When a neutral vacant Au site in CaAuCuGe2 [I-4m2] (25-atom cell, chemical potentials of the pure elements) is calculated with AM05 (remark: doubtful: it includes the strain energy of another functional's geometry), the formation energy E_f is 0.9 eV.
We ran HSE12 on Cu2CdIn2Se5 [Cm] and found that its calculated smallest direct gap is 0.907 eV and its harmonic mean of the directional hole effective masses is 0.299 m_0.
When a thin (100)-oriented layer of AgIn (around 13 Å in thickness, indices relative to the ordered structure's axes, outermost In exchanged for Sn) is calculated with PBEsol, the E_vac − E_F is 4.1 eV.
When TaFe2Pb3O9 [P-3m1] is calculated with r2SCAN, the density of states within about 0.4 eV of the Fermi energy is 0.138 states/eV per atom, the spin polarisation of the electronic states near the Fermi level is 52.75 % and the largest local spin magnetic moment μ_spin is 3.751 Bohr magnetons.
When a neutral vacant vanadium site (site 2 of 7) in V15Co [Cmmm] (Co-rich environment, 32 atoms per supercell) is calculated with SOGGA (remark: doubtful: it includes the strain energy of another functional's geometry), the formation energy E_f is 3.2 eV.
When a neutral vacant vanadium site (site 2 of 2) in VSb2Se4 [C2/m] (28-atom cell, chemical potentials of the pure elements) is calculated with rVV10 (remark: doubtful: it relaxed to a cell whose proportions differ from the given one's by over 8%), the formation energy E_f is 0.4 eV.
We ran r2SCAN on a Sb-for-Sn substitution in SrSnGeO5 [C2/c] (on 1 of 4 sublattice sites) and found that its energy of substitution is 2.3 eV.
We ran PBE0 on CsRb3Li4Si2O8 [P1] (remark: doubtful: it includes the strain energy of another functional's geometry) and found that its energy of mixing ΔE_mix (reference states: Rb2Li2SiO4 and Cs2Li2SiO4, both in space group P-1) is -0.179 meV per atom.
When NbSnTeS2Se [Cm] is calculated with r²SCAN-L (remark: doubtful: it includes the strain energy of another functional's geometry), the energy of mixing ΔE_mix (reference states: NbSnS3Se and NbSnTe3Se, both in space group Pm) is 23.23 meV per atom.
When a (1 0 1) slab of La3Cu2 [I4/mmm] (10.7 Å slab) is calculated with TASK, the E_vac − E_F is 2.7 eV.
We ran HSE12s on a (0 0 1) slab of orthorhombic antiperovskite Sr3SiO (14.1 Å slab) and found that its EA is 1.6 eV.
When SrGa2Al [Pnma] is calculated with PBEsol, the formation energy is -0.4 eV/atom.
When Ge2TeSeS5 [Cm] is calculated with LDA (remark: doubtful: it includes the strain energy of another functional's geometry), the energy of mixing ΔE_mix (reference states: Ge2TeSe6 and Ge2TeS6, both in space group C2/m) is 11.63 meV per atom.
When the (001) surface of Sc4CSn2 [I4/mmm] (14.8 Å film) is calculated with r2SCAN, the average nearest-neighbour interatomic distance is 2.483 Å, the height difference between the highest and lowest nuclei in the film is 11.96 Å and the minimum distance between any two atoms is 2.225 Å.
We ran v2-sregTM on the (010) surface of Y2Ni2Sn [Immm] (5.6 Å film) and found that its density of states within about 0.2 eV of the Fermi energy is 0.730 states/eV per atom.
We ran LDA on CaNi3Si2 [P6/mmm] and found that its density of states within about 0.4 eV of the Fermi energy is 0.562 states/eV per atom.